- gaseous BF3, from the crystal with space group P-1, 8 formula units per primitive cell: rev-vdW-DF2 dipole moment μ 0.00 D, lowest harmonic vibrational wavenumber 453 cm^-1, mean r(B–F) 1.327 Å
- an isolated pair of neutral C and Si atoms, lowest electronic state found, classical scattering by the repulsive part of the potential, by centre-of-mass energy: scalar-relativistic LDA (remark: not checked against measurements) transport cross-section σtr at E = 100 eV 1.77 Å², transport cross-section σtr at E = 300 eV 0.888 Å², transport cross-section σtr at E = 1000 eV 0.372 Å², transport cross-section σtr at E = 3000 eV 0.135 Å²
- a single Ru adatom on two layers of pseudomorphic Pd on W(110): r2SCAN+rVV10 (remark: not checked against measurements; the adatom is metastable, as it's lower once it enters or rearranges the surface; a lower route may have been missed; the added element's arrangement is assumed) exchange diffusion barrier with a surface atom 0.710 eV
- gaseous MgI(NH2), name: amidoiodomagnesium: binary-encounter-Bethe (BEB) theory on Hartree-Fock orbitals with an ωB97M-V threshold (remark: not checked against measurements) total electron impact ionisation cross-section at 70 eV 10.7 Å², total electron impact ionisation cross-section at 100 eV 9.89 Å², total electron impact ionisation cross-section at 200 eV 7.29 Å², total electron impact ionisation cross-section at 500 eV 4.05 Å², total electron impact ionisation cross-section at 1000 eV 2.40 Å²
- amorphous phase of In-Ga-Zn-O with 2:2:1 cation stoichiometry, O atom (bonded to 1 In and 2 Ga at 1.88 to 2.13 Å), defect-free, quenched sample 1: r2SCAN with semicore states (remark: such values missed their lab check; a learned potential made the glass) NQCC C_Q for ¹⁷O 5.14 MHz
- bare cubic TaN(100), distorted, surface Ta atom (bonded to 5 N, and to F of the adsorbate; 0.7 Å below the adsorbate-free surface's top heavy atom; one of 3 alike) beside reacted MoF6 (split into F5Mo (on N and Ta) and F (on Ta)), coverage 0.65 per nm²: r2SCAN on r2SCAN+rVV10 geometries (remark: the thin slab distorts; the surface is metastable, as it has a lower form; other products may be lower) ground-state q_Bader(Ta) 2.04 e, Bader charge of Ta with the core hole (hole charge included) 1.53 e, spread of initial-state Ta 4f7/2 binding-energy shifts over like sites (maximum minus minimum) 0.17 eV
- O₂Si≡Si• centre near the SiO2/Si(111) interface, 1.4 Å into the amorphous SiO2 from interface 1, total charge 0, reaction: Si• + NH3 → Si-NH2 + H: r2SCAN+rVV10 (remark: one path at one site in one model; the released atom ends up bonded, not free; an end point may not be fully relaxed; not checked against measurements) ΔEIS vs. DB⁰ + NH3(g) -0.26 eV
- non-crystalline Al2O3 with 7.2 surface OH groups per square nanometer, reaction [C2H5S]* + MoCl5 → Cl* + [C2H5S]MoCl4 at a full inhibitor layer of ethanethiol (bound by EtSH + OH* → C2H5S* + H2O; 4.5 per nm²), less one molecule per cell,, 1.11 nm² cell: optB88-vdW//r2SCAN+rVV10 (remark: not checked against measurements; one patch of a glass that a learned potential made; the slab has a lower form) ΔE_rxn (separated reactants → separated products) -0.73 eV
- gas-phase electron-impact dissociative ionization BH(OH) + e⁻ → H⁺ + B(OH) + 2e⁻: PBE0-D3(BJ)//ωB97X-D3(BJ) (remark: not checked against measurements) 0 K thermochemical limit for the reaction 16.14 eV
- Si-doped layered hexagonal GaN with charge-compensating cation vacancies (Si on 18.8%, vacancies on 6.25% of cation sites), layers held flat, stress-free, one quasi-random Ga36Si9N48 cell: r2SCAN (remark: not checked against measurements) total energy relative to the wurtzite structure 427.9 meV per formula unit
- interstitial O near the interface of amorphous HfO2 on amorphous InGaZnO4, 1.4 Å into the amorphous InGaZnO4 from interface 1, bonded to 1 O at charge +2, bonded to 1 Ga + 3 Zn at charge -2, Fermi level at the VBM of amorphous InGaZnO4, against O2 molecules: HISS (remark: one site in one model; not checked against measurements) E_f (q = +1) -0.98 eV
- amorphous WO3 with an OH density of 4.1 nm⁻², as a model of native W oxide, reaction EtOH → OEt* + H* (by O-H scission; EtOH = ethanol), 1.46 nm² cell, gas at 10 Pa: transition-state theory on rev-vdW-DF2//r2SCAN+rVV10 (remark: this method missed its lab check on sticking probabilities; one patch of a glass that a learned potential made; the product can fall back, so it assumes a further step that takes 1 s; with estimated vibrations) log10 of the net turnover frequency in s⁻¹ at 150 °C, neglecting competing reactions -6.2, log10 of the net turnover frequency in s⁻¹ at 250 °C, neglecting competing reactions -7.6, log10 of the net turnover frequency in s⁻¹ at 350 °C, neglecting competing reactions -8.5, log10 of the net turnover frequency in s⁻¹ at 450 °C, neglecting competing reactions -9.2
- surface Lu vacancy on Lu-terminated LuSi(010) (CrB structure), ideal cut, lowest-energy termination: RPBE + transition-state theory with r2SCAN vibrations (remark: the same calculation in r2SCAN missed its lab check on pure metals' adatoms; uses lower magnetic states in which it wasn't relaxed; this ideal face wouldn't be stable in equilibrium) log10 of the single-defect diffusivity in the [001] direction in cm² s⁻¹ at 300 °C -24.2, log10 [δ_sD_s (cm³/s)] along [001], 100 °C, stoichiometric compound -48.4, log10 [δ_sD_s (cm³/s)] along [001], 300 °C, stoichiometric compound -34.7, log10 [δ_sD_s (cm³/s)] along [001], 400 °C, stoichiometric compound -30.9
- Ru(0001)/w-Al0.67Sc0.33N(0001)/Ru(0001) junction in short circuit, 8 cation planes thick, ordered alloy with zigzag chains of the rarer cation, hcp Ru strained to fit the film, abrupt single-domain model, at the interface that the polarization points toward: r2SCAN+rVV10 (remark: not checked against measurements) distance between the film's outermost cation plane and the first electrode plane 2.54 Å, interface-plane rumpling on the electrode side 0.18 Å, area-normalized Bader charge of the adjacent half-electrode -4.23 e/nm², mean Bader charge on the outermost nitrogen atoms of the film -2.20 e, height of the film's outermost N atom relative to its last cation plane -0.44 Å
- gaseous In(CF3)2, name: bis(trifluoromethyl)indium: ωB97X-D3(BJ) stockholder (Hirshfeld) charge on In 0.47 e, Hirshfeld charge on each trifluoromethyl ligand -0.24 e, Hirshfeld spin on In 0.66, Hirshfeld spin population on each trifluoromethyl ligand 0.17
- Mg replacing Zn, plus added H, near the interface of an amorphous Al2O3 layer on amorphous InGaZn4O7, 2.4 Å into the amorphous InGaZn4O7 from interface 1: HSE06 (remark: one site in one model; not checked against measurements) H binding energy with EF at the valence band edge of a-InGaZn4O7 (free-atom reference, positive = bound) 5.17 eV, H binding energy with EF at midgap of a-InGaZn4O7 (free-atom reference, positive = bound) 3.94 eV, binding energy Eb referenced to an isolated H atom, positive for a bound state, for the Fermi level at the conduction band minimum of amorphous InGaZn4O7 2.70 eV
- substitutional silicon on an tantalum site in a-Cu50Ta50, mean over sites: r2SCAN (remark: not checked against measurements; a learned potential made the glass; only 1 site gave a value; sites were chosen for an easy hop of the host's atom) solute–vacancy binding energy for an adjacent Ta vacancy (positive = attraction) -0.35 eV, vacancy-mediated migration barrier into an adjacent Ta vacancy 0.53 eV
- splitting of the silicon–hydrogen bond of Si(SiH3)3–H (a cluster mimicking silicon) by NH3 dissolved in water, 3 further explicit waters, etchant at 1 mol/L, direct path with no adduct: PBE0-D3(BJ)/SMD//B3LYP-D4 (remark: this method missed its lab check) Δ‡G at 25 °C (greatest increase from the reactants or any preceding local minimum) 153.8 kJ mol⁻¹, log10 of the per-bond transition state theory rate in s⁻¹ at 25 °C in 1 M etchant -14.2
- Ga adatom on a free-standing h-BN monolayer with a 21.8° 5-7 grain boundary with B-B bonds: r2SCAN+rVV10 (remark: not checked against measurements) crossing barrier from the upper face to the lower face, with the landed adatom as initial state 4.57 eV, out-of-plane diffusion barrier across the sheet from the bottom side, from the landing site 4.29 eV
- TiO2 with an amorphous structure, one Ar atom, at one cell's lowest site, centred 2.11 Å from the nearest atom of the undisturbed glass, closest contact Ar to O 2.61 Å, at rest: r2SCAN+rVV10 (remark: a learned potential made the glass) argon partial charge from Bader analysis -0.02 e, maximum host-atom displacement 0.53 Å, glass strain energy 0.50 eV
- monoclinic HfO2 (space group P21/c), Au on Hf's site, charge -1: r2SCAN (remark: such values missed their lab check, which had only other elements) Hf 4f initial-state CLS (binding-energy scale, perfect-crystal reference) of one atom at a distance of 4.0 Å from the defect centre -0.56 eV
- tetragonal PbTiO3(001) thin film (space group P4mm) with platinum (001) top and bottom electrodes shorted together, 17 cation planes thick, ending in TiO2, fcc Pt strained to fit the film, abrupt single-domain model, with Nb in place of all the outermost cations at its top interface, polarized toward the top interface: RPBE on r2SCAN+rVV10 geometries (remark: not checked against measurements) out-of-plane electric field in the film (negative when opposite to the polarization) -0.5 MV/cm
- glassy InGaZnO4, Zn atom (with a share of the trapped electrons; neighbours O at 1.92, 1.96 and 2.01 Å; nearest metal In at 2.63 Å; 2.15 Å from the defect) at an O vacancy holding one H (charge -1; as H on metal; the missing O was bonded to 2 In and 1 Zn; nearest metals In at 1.9 Å, Zn at 2.2 Å, In at 2.2 Å, Ga at 3.3 Å and Ga at 3.6 Å): r2SCAN ΔSCF (remark: not checked against measurements; a learned potential made the glass; it may ionize in a larger cell; metals trap two of the electrons, and in HSE06 such forms are almost never as stable as charge +1; includes a lasting rearrangement of the glass; without the cell's charged background, about 0.2 eV higher per unit of positive charge) ΔBE(Zn 2p) relative to the Zn mean in the defect-free film -0.49 eV
- wurtzite ZnO with Mg on 50% of the cation sites, with the dopants confined to every second basal plane, stress-free, Zn24Mg24O48 cell, lowest unconstrained path found for polarization reversal in 48 formula units: PBEsol (remark: not checked against measurements; its saddle is one of uniform reversal) energy barrier to polarisation reversal, ΔEb 35.5 meV per formula unit
- clean MgO(100) slab, surface Mg atom (bonded to 5 O, and to O of the adsorbate; 0.1 Å above the adsorbate-free surface's top heavy atom; one of 2 alike) beside reacted acetylacetone (enol) (split into C5H7O2 (on Mg) and H (on O)), coverage 0.71 per nm²: PBEsol ΔSCF on r2SCAN+rVV10 geometries (remark: its calibration, in a metal, may not carry over; other products may be lower) Mg 2p3/2 core ionization energy (relative to the vacuum level of the surface with no adsorbate, calibrated using one experimental peak) 53.54 eV
- alpha-quartz GeO2, missing O atom, charge +1, spin 1/2, about C1 symmetry, nucleus: Ge with 4 O at 1.70 to 1.92 Å, part of the defect, 4.39 Å from the atom with the most spin: HSE06 (remark: this charge is never the stable one) CQ(⁷³Ge) -65.0 MHz, quadrupolar asymmetry parameter ηQ 0.07, Voronoi atomic spin population ρ 0.001 electrons
- amorphous phase of In-Ga-Zn-O with 4:2:3 cation stoichiometry, In atom (bonded to 6 O at 2.08 to 2.24 Å), defect-free, quenched sample 5: HSE06 on r2SCAN geometries (remark: such values missed their lab check, which had only other elements; a learned potential made the glass) QCC C_Q for In-115 -243 MHz
- amorphous In-Ga-Zn oxide (In:Ga:Zn = 1:3:6), H atom (neighbours Ga at 1.56 Å (which has 3 O); nearest O at 2.79 and 2.86 Å) at an O vacancy holding one H (charge +1; as H on metal; the missing O was bonded to 1 In, 1 Ga and 1 Zn; nearest metals Ga at 2.0 Å, Zn at 2.3 Å, In at 2.7 Å, Zn at 3.3 Å and Zn at 3.5 Å): HSE06 on r2SCAN geometries (remark: such values missed their lab check, which had only other elements; a learned potential made the glass; includes a lasting rearrangement of the glass) ²H quadrupole coupling constant C_Q 0.076 MHz, ηQ 0.02
- hydroxylated (-111) surface of monoclinic ZrO2, with 4.5 bridging OH groups per nm², tricarbonyl(trimethylenemethane)ruthenium adsorbed on a full inhibitor layer of trimethoxy(propyl)silane (bound by Si(nPr)(OMe)3 + H* → SiC5H13O2* + CH4O; 2.3 per nm²), less one molecule per cell,, 1.33 nm² cell, gas at 10 Pa: transition-state theory on optB88-vdW//r2SCAN+rVV10 (remark: not checked against measurements; with estimated vibrations) common logarithm of the fraction of sites occupied by the intact molecule at equilibrium at 250 °C, disregarding reactions -1.3
- gaseous Al(SiH3)Cl, name: chloro(silyl)aluminium: ωB97M-V//ωB97X-D3(BJ) hole-orbital RMS radius (vertical ionisation) 2.0 Å
- gas-phase ion-pair formation e⁻ + MoPhCl5 → MoCl5⁻ + Ph⁺ + e⁻: r2SCAN-D4//ωB97X-D3(BJ) (remark: not checked against measurements) 0 K thermochemical limit for the reaction 5.17 eV
- a single V adatom on monolayer MoS2: r2SCAN+rVV10 (remark: this method missed its lab check on metal adatoms) adsorption energy referenced to the isolated gas-phase atom (negative if bound) -2.420 eV